Simulation summary

When the gas-phase dissociation RhCp(OH2) → RhCp + H2O is calculated with r2SCAN-D4//ωB97X-D3(BJ) (remark: not checked against measurements), the bond dissociation energy at 0 K is 0.68 eV.
We ran harmonic transition-state theory on RPBE//rev-vdW-DF2 on the dissociation of adsorbed CH₃NCH into adsorbed CH₂NCH and H on the Al/Ir-terminated IrAl(110) surface and found that its log10 of the forward rate constant in s⁻¹ at 200 °C is 0.6, its log10 of the forward rate constant in s⁻¹ at 300 °C is 2.6, its log10 of the forward rate constant in s⁻¹ at 400 °C is 4.1 and its log10 of the reverse rate coefficient in s⁻¹ per surface site at 300 °C, for unit coverages of the reacting species is 5.3.
When the reaction MoCl5 → MoCl4* + Cl* at a full inhibitor layer of benzotriazole (bound by benzotriazole → C6H4N3* + ½ H2; 5.0 per nm²) on bare TiN(100) (1.78 nm² cell, gas at 10 Pa) is calculated with transition-state theory on r2SCAN+rVV10 (remark: not checked against measurements; from a constrained structure, not a true saddle; with estimated vibrations), the base-10 logarithm of the reactive sticking coefficient, 400 °C is -31.8.
We ran harmonic transition-state theory on r2SCAN+rVV10//rev-vdW-DF2 on the elementary reaction Ru(CH₃C(CH₂)CH₃)Cl(CO)₃* → RuCl(CO)₃* + CH₃C(CH₂)CH₃* on the Al termination of RuAl(100) (remark: the same calculation in rev-vdW-DF2 missed its lab check on barriers; only an estimate, as no saddle converged) and found that its log10 of the forward rate constant in s⁻¹ at 200 °C is 10.6, its log10 of the forward rate constant in s⁻¹ at 300 °C is 11.2, its log10 of the forward rate constant in s⁻¹ at 400 °C is 11.6 and its log10 of the reverse rate coefficient in s⁻¹ per surface site at 300 °C, for unit coverages of the reacting species is 5.3.
We ran transition-state theory on rev-vdW-DF2 with r2SCAN+rVV10's prefactor on a single Cu adatom on Si(100)-(2×1), with one Cl on each dimer atom (remark: the same calculation in r2SCAN+rVV10 missed its lab check on barriers; the adatom is metastable, as it's lower once it enters or rearranges the surface) and found that its jump rate per path along the easiest diffusion direction at 25 °C is 4.1e+09 s⁻¹, its jump rate per path along the easiest diffusion direction at 100 °C is 1.7e+10 s⁻¹, its jump rate per path along the easiest diffusion direction at 250 °C is 8.7e+10 s⁻¹ and its jump rate per path along the easiest diffusion direction at 400 °C is 2.2e+11 s⁻¹.
We ran scalar-relativistic r2SCAN on the isolated neutral Pt–Pb diatomic system (lowest state found, repulsive part of V(R), classical collision of moving Pb with stationary Pt, lab-frame projectile energy) (remark: not checked against measurements) and found that its nuclear stopping cross-section S_n(E) at E = 206 eV is 628 eV Å², its nuclear stopping cross-section S_n(E) at E = 619 eV is 1260 eV Å², its nuclear stopping cross-section S_n(E) at E = 2062 eV is 2480 eV Å² and its nuclear stopping cross-section S_n(E) at E = 6186 eV is 4310 eV Å².
When an In atom (bonded to 5 O and 1 H; to 6 O without the defect; 2.06 Å from the defect) at an O vacancy holding one H (charge -1; as H on metal; the missing O was bonded to 2 In and 2 Zn; nearest metals Zn at 1.8 Å, In at 2.1 Å, Zn at 2.1 Å, In at 2.4 Å and Ga at 3.3 Å) in a-InGaZnO₄ cooled at a rate of 270 × 10¹² K/s is calculated with r²SCAN (remark: not checked against measurements; a learned potential made the glass; it may ionize in a larger cell; metals trap two of the electrons, and in HSE06 such forms are almost never as stable as charge +1; without the cell's charged background, about 0.2 eV higher per unit of positive charge; with the core hole its sign may differ), the In 1s BE shift (initial state only) vs. mean In BE of the defect-free film is 0.07 eV and the initial-state ΔBE(In 1s) vs. the same atom without the defect is 0.43 eV.
We ran harmonic transition-state theory on rev-vdW-DF2 on the reaction AlH3Cl* → AlH3* + Cl* on Mo(110) (remark: this method missed its lab check on barriers; a bond is so stretched that an adsorbate may be little more than its pieces) and found that its log10 of the forward rate constant in s⁻¹ at 200 °C is 9.4, its log10 of the forward rate constant in s⁻¹ at 300 °C is 9.9 and its log10 of the forward rate constant in s⁻¹ at 400 °C is 10.2.
When the intrinsic I_1 fault on the (0001) plane in CdSe (space group P6₃mc) (image separation of 53 Å) is calculated with TASK on r2SCAN geometries (remark: not checked against measurements), the calculated band-gap shrinkage is 0.009 eV, the valence band maximum relative to that of the perfect crystal is 0.001 eV and the ΔE_c relative to the perfect crystal (positive = higher in energy) is -0.007 eV.
When the fragmentation of adsorbed SiI₃OH into SiI₃ and OH adspecies on Si-terminated Mo₃Si(110) is calculated with r2SCAN+rVV10//rev-vdW-DF2 (remark: the same calculation in rev-vdW-DF2 missed its lab check; DFT didn't follow the whole path), the forward barrier E_a,fwd, referenced to the adsorbed reactant is 1.44 eV and the saddle-point energy with respect to the gaseous reactant is -0.84 eV.
We ran transition-state theory on r2SCAN+rVV10 (no better than guessing on published processes) on the initial uptake of bis(cyclopentadienyl)cobalt after the inhibitor acetylacetone (enol) (100 Pa; a full layer wherever it stays) on clean Cu(111) vs. amorphous SiO₂ with 4.1 OH/nm² (precursor partial pressure 10 Pa) (remark: this method missed its lab check on sticking probabilities; first steps on ideal surfaces, not a film's selectivity; one patch of a glass that a learned potential made; the slab has a lower form; this approach missed its lab check on selectivity; uptake on Cu(111) is rough) and found that its log10 of the ratio of the uptake rate on Cu(111) to that on SiO₂ at 150 °C is -6.2.
When gaseous MoH(CO)5 (name: pentacarbonylhydridomolybdenum) is calculated with ωB97M-V//ωB97X-D3(BJ), the Mo 4d AO contribution to the excess-electron MO (optimized anion) is 63 %, the O 2p AO contribution to the excess-electron MO (optimized anion) is 19 %, the C 2p AO contribution to the excess-electron MO (optimized anion) is 16 % and the root-mean-square (RMS) radius of the orbital occupied by the extra electron in the geometry-optimized anion is 1.9 Å.
When the (N_O + Cuᵢ) complex in α-quartz O₂Si (space group P3₂21) (charge -1, spin 1/2, about C1 symmetry, nucleus: Si with 4 O at 1.65 to 1.74 Å and 1 Cu at 2.31 Å, 2.31 Å from the atom with the most spin) is calculated with PBEsol on HSE06 geometries (remark: this charge is never the stable one), the site spin magnetisation (Voronoi-cell integration) is 0.204 electrons.
When wz-AlN with B on 16.7% of all cation sites, added plane by plane to adjacent (0001) layers (zero stress, Al₄₀B₈N₄₈ supercell, homogeneous polarization switching via the layered hexagonal phase) is calculated with r2SCAN+rVV10, the transition-state cell volume normalised by the number of cation sites is 19.48 Å³, the axial ratio c/a at the transition state is 1.394 and the calculated band gap E_g (at the transition state) is 3.09 eV.
We ran transition-state theory on HSE06-D3(BJ)//r2SCAN+rVV10 on the reaction SiH3CH3(g) → SiH2CH3* + H* (dissociative adsorption) at the two atoms of one dimer (bare Si and bare Si) on adsorbate-free Si₀.₇₅Ge₀.₂₅(001)-(2×1) with its in-plane lattice constrained to that of Si (−1.0%) (in-plane supercell area 2.36 nm²) (remark: r2SCAN+rVV10 missed its lab check on barriers; one random arrangement of the alloy) and found that its log10(k/s⁻¹) from the adsorbed state at 800 °C is 10.4 and its log10(k/s⁻¹) from the adsorbed state at 1000 °C is 10.7.
We ran r2SCAN+rVV10 on one Zn atom on free-standing graphene with a divacancy whose 4 rim atoms each carry one H (where it lands) and found that its Bader charge of Zn is 0.03 e, its Hirshfeld atomic spin moment, Zn is 0.00 Bohr magnetons, its total magnetic moment is 0 Bohr magnetons and its closest Zn–C distance is 3.41 Å.